DFT-r2SCAN predicts that TiW2Ni (space group P4/nmm) has a crystallographic density Dx of 13.52 g/cc, an energy relative to the most stable decomposition products of 60 meV per atom, a cohesive energy of 6.48 eV atom⁻¹ and a total density of states (TDOS) at EF of 0.70 per eV per atom.